hybrid DFT (HSE06) run on monoclinic GaFe8Sc3 (Cm), platinum replacing iron (Pt_Fe) (site 1 of 4), 1 in 24 finished: DOS near EF (about ±0.4 eV) = 0.440 states/eV per atom, DOS spin polarization near EF = -34.42 %, total magnetic moment per cell = 52.46 μ_B, maximum atom-resolved spin moment = 2.975 μ_B
hybrid DFT (HSE06) run on orthorhombic AlGaZr (Pnma), neutral zirconium self-interstitial (Zr_i), 24-atom cell finished: DOS near EF (about ±0.4 eV) = 0.350 states/eV per atom
hybrid DFT (HSE06) run on V5BGe3 (P63/mcm), Pb substituting for Ge, 16.7% Pb finished: DOS near EF (about ±0.4 eV) = 0.483 states/eV per atom
DFT (LDA) run on monoclinic PtNbS3Se (Pm), neutral missing sulfur atom (v_S) (site 3 of 3), 24-atom cell finished: DOS near EF (about ±0.4 eV) = 0.251 states/eV per atom
hybrid DFT (HSE06) run on LaY2Ga6 (P-31m), Al substituting for Ga, 1 in 18 finished: DOS near EF (about ±0.4 eV) = 0.353 states/eV per atom
hybrid DFT (HSE06) run on orthorhombic Cr3V (Cmcm) finished: DOS near EF (about ±0.4 eV) = 0.445 states/eV per atom
HISS run on CaF2-type Al2Pt, titanium replacing platinum (Ti_Pt), 1 in 8 finished: DOS near EF (about ±0.4 eV) = 0.357 states/eV per atom
DFT-PBEsol run on tetragonal CrN (I4/mmm), vanadium replacing chromium, 1 in 16 finished: DOS near EF (about ±0.4 eV) = 0.719 states/eV per atom, DOS spin polarization near EF = 4.76 %, total magnetic moment per cell = 2.733 μ_B, maximum atom-resolved spin moment = 1.979 μ_B
DFT-PBEsol run on ZrPt12In3 (P4/mmm), Cd substituting for In (site 2 of 2), 1 in 6 finished: DOS near EF (about ±0.4 eV) = 0.606 states/eV per atom
DFT-PBEsol run on tetragonal InCo2FeN (P4/mmm), phosphorus replacing nitrogen (P_N), 1 in 6 finished: DOS near EF (about ±0.4 eV) = 1.024 states/eV per atom, DOS spin polarization near EF = -34.13 %, total magnetic moment per cell = 17.88 μ_B, maximum atom-resolved spin moment = 1.603 μ_B
DFT-PBEsol run on tetragonal ordered Hf0.25Zr0.75WAg (I4mm) finished: DOS near EF (about ±0.4 eV) = 0.548 states/eV per atom, Hill-averaged shear modulus GH = 61.93 GPa, VRH-averaged elastic modulus E = 165.6 GPa, max. Γ phonon freq. (computed cell) = 214.8 1/cm, isotropic Poisson ratio (VRH) = 0.337, vL (polycrystal) = 4.466 km s⁻¹
DFT-PBEsol run on CaPb3 (Pm-3m), neutral Ca-on-Pb antisite, 32-atom cell (remark: doubtful) finished: DOS near EF (about ±0.4 eV) = 0.513 states/eV per atom
DFT-PBEsol run on monoclinic NiB (C2/c), gallium replacing boron (Ga_B), 1 in 16 finished: DOS near EF (about ±0.4 eV) = 0.453 states/eV per atom
HSEsol run on Y2Pd4CuGa3 (C222), Ag substituting for Pd (site 2 of 3), 1 in 12 finished: DOS near EF (about ±0.4 eV) = 0.411 states/eV per atom
MS-PBEl run on hexagonal Sc3As2Te (P6_3/mmc), selenium replacing tellurium (Se_Te), 1 in 8 finished: DOS near EF (about ±0.4 eV) = 0.285 states/eV per atom
r2SCAN+SOC run on tetragonal AlBa2 (I4/mmm), mercury replacing aluminum (Hg_Al), 1 in 9 finished: DOS near EF (about ±0.4 eV) = 0.837 states/eV per atom
vdW-DF3-opt2 run on RuIrO4 (I41md) finished: DOS near EF (about ±0.4 eV) = 0.499 states/eV per atom, formation energy referenced to the P42/mnm phases of RuO2 and IrO2 = -12.28 meV/atom
DFT (r2SCAN) run on cubic Sc4As3Se (Pm-3m), phosphorus replacing selenium (P_Se), 1 in 4 finished: DOS near EF (about ±0.4 eV) = 0.228 states/eV per atom
DFT (r2SCAN) run on CaLaZn (I4mm) finished: DOS near EF (about ±0.4 eV) = 0.920 states/eV per atom
hybrid DFT (HSE06) run on orthorhombic Pt5Mg2Sb (Pbam), neutral magnesium antisite on the antimony site (Mg_Sb), 32-atom cell finished: DOS near EF (about ±0.4 eV) = 0.192 states/eV per atom
DFT (r2SCAN) run on monoclinic Fe2Y3Ge7 (P2/m) finished: DOS near EF (about ±0.4 eV) = 0.543 states/eV per atom
hybrid DFT (HSE06) run on trigonal Sn2HfSc3C2 (P3m1) finished: DOS near EF (about ±0.4 eV) = 0.277 states/eV per atom
HSE03+SOC run on Ca2Ir3Si (R-3m), Ni substituting for Si, 1 in 4 finished: DOS near EF (about ±0.4 eV) = 0.551 states/eV per atom
mBEEF run on hexagonal HfSc2B6 (P6/mmm), neutral missing scandium atom (v_Sc), 27-atom cell finished: DOS near EF (about ±0.4 eV) = 0.220 states/eV per atom